Calculated properties

According to rev-vdW-DF2, the surface reaction CH3C(O)NCH(ads) + O(ads) → CH3C(O)NC(ads) + OH(ads) on Ru(0001) has a C–H distance in the transition state, breaking bond of 1.50 Å, a forming H-O bond distance at the TS of 1.32 Å, an abs(ν_imag) at the TS, rigid slab of 1587 1/cm, a total net Bader charge of the adsorbed species in the TS geometry of -1.42 e and a zero-point vibrational energy correction to the forward reaction barrier of -0.20 eV.